a collision-limit estimate on r2SCAN-D4//PBE0-D3(BJ) predicts that the gas-phase reaction Cd(NEtMe)2 → Cd(NEtMe) + NEtMe (remark: not checked against measurements) has an upper-bound log10 k(p→∞) at 200 °C, with k in s⁻¹ of -0.5, an upper-bound log10 k(p→∞) at 300 °C, with k in s⁻¹ of 3.2 and an upper-bound log10 k(p→∞) at 400 °C, with k in s⁻¹ of 5.8.
a collision-limit estimate on r2SCAN-D4//PBE0-D3(BJ) predicts that the gas-phase reaction InHEt2 → InEt2 + H (remark: not checked against measurements) has an upper-bound log10 k(p→∞) at 200 °C, with k in s⁻¹ of -14.4, an upper-bound log10 k(p→∞) at 300 °C, with k in s⁻¹ of -8.9 and an upper-bound log10 k(p→∞) at 400 °C, with k in s⁻¹ of -5.1.